Calculated properties

V4CdO11 (C2/m, #12) by Boltzmann equation in the hybrid HSE06 -> HSE06 coherence fraction κC/(κP + κC) at 300 K 32 %, HSE06 Boltzmann-transport lattice thermal conductivity anisotropy (highest/lowest direction) at 300 K 3.91, lowest directional lattice thermal conductivity at 300 K from the Boltzmann transport equation with HSE06 0.74 W/m-K, mean relative phonon linewidth at 300 K (HSE06) 7.5 %, orientationally averaged κph at T = 300 K from the BTE with HSE06 force constants 1.61 W/m-K
Cu7Ba5K7O12 (Amm2, #38) by Boltzmann equation in the hybrid HSE06 -> HSE06 coherence fraction κC/(κP + κC) at 300 K 32 %, HSE06 Boltzmann-transport lattice thermal conductivity anisotropy (highest/lowest direction) at 300 K 1.23, lowest directional lattice thermal conductivity at 300 K from the Boltzmann transport equation with HSE06 1.01 W/m-K, mean relative phonon linewidth at 300 K (HSE06) 5.9 %, orientationally averaged κph at T = 300 K from the BTE with HSE06 force constants 1.10 W/m-K
InCuSeS (I2_12_12_1, #24) by Boltzmann equation in the hybrid HSE06 -> HSE06 coherence fraction κC/(κP + κC) at 300 K 2.00 %, HSE06 Boltzmann-transport lattice thermal conductivity anisotropy (highest/lowest direction) at 300 K 1.06, lowest directional lattice thermal conductivity at 300 K from the Boltzmann transport equation with HSE06 5.46 W/m-K, mean relative phonon linewidth at 300 K (HSE06) 2.9 %, orientationally averaged κph at T = 300 K from the BTE with HSE06 force constants 5.59 W/m-K